| Formula | Space group | Theory | Remark | Net magnetic moment [μB per atom] |
|---|---|---|---|---|
| Sr4OBr6 | P63mc | r2SCAN+rVV10 | - | 0.00 |
| Cs2SnI4Br2 | Imm2 | r2SCAN+rVV10 | - | 0.00 |
| RbFeO2 | No. 33 | DFT (r2SCAN) | - | 0.00 |
| MnTeBr6 | No. 146 | r2SCAN+U+rVV10 | the magnetic order is undecided | 0.00 |